Calculated properties

DFT (PBEsol) gives CoFe₂Ir₆Zr₃ (C2/m) a bulk elastic modulus of 245 GPa.

PET-MAD-S 1.6 (machine-learned potential) predicts that BaCd2AgGe (I4mm) has a bulk elastic modulus of 49 GPa.